Computed values

[MACE-MPA-0 (machine-learned potential)] Cu3Al (P-3m1), at 2 GPa: volume per atom = 12.6 Å³ per atom
[PBEsol] ScAlO3 (R-3c): average electron effective mass = 2.10 m0
[PBEsol] Bi1 Sc1 Se2 Te1, 2D sheet (remark: doubtful): IP = 4.83 eV
[PBE+D3] 8H-SiC (P63mc): average electron effective mass = 0.38 m0 [observed: SiC (α, P63mc): electron mass 0.62 m_e (weighted average over directions)]